{"compound": "amorphous InGaZnO4 (cooled at 270 K/ps)", "system": "Ga atom (bonded to 5 O at 1.82 to 2.12 Å), defect-free, quenched sample 8", "method": "LAK on r²SCAN geometries", "remark": "such values missed their lab check; a learned potential made the glass", "quadrupole coupling C_Q of ⁷¹Ga [MHz]": 20.5}